crystal  space group  system  functional  remark  result
ordered Hf$_{0.5}$Zr$_{0.5}$O$_{2}$  Pc, #7  tantalum–vacancy defect pair (Ta$_{Hf}$–V$_{O}$), polar orthorhombic phase, Hf and Zr in alternate (001) planes, charge 0, spin 1/2, on the O site with 2 Hf and 2 Zr at a mean 2.19 Å, about C1 symmetry  DD-PBE0 on HSE06 geometries  -  N↑ − N↓ summed over all Hf atoms 0.04 electrons; N↑ − N↓ summed over all O atoms 0.24 electrons; N↑ − N↓ summed over all Ta atoms 0.59 electrons; N↑ − N↓ summed over all Zr atoms 0.13 electrons
HfSiO4  I41/amd  La on Hf's site next to a vacancy of O, charge 0, spin 1/2, about Cs symmetry  PBEsol on HSE06 geometries  this charge is never the stable one  N↑ − N↓ summed over all Hf atoms 0.07 electrons; N↑ − N↓ summed over all La atoms 0.08 electrons; N↑ − N↓ summed over all O atoms 0.33 electrons; N↑ − N↓ summed over all Si atoms 0.52 electrons
monoclinic ZrO2  P21/c  Hf on Zr's site next to Mg on Zr's site, charge -1, spin 1/2, about C1 symmetry  DFT-HSE06  this charge is never the stable one  N↑ − N↓ summed over all Hf atoms -0.01 electrons; N↑ − N↓ summed over all Mg atoms 0.00 electrons; N↑ − N↓ summed over all O atoms 1.03 electrons; N↑ − N↓ summed over all Zr atoms -0.02 electrons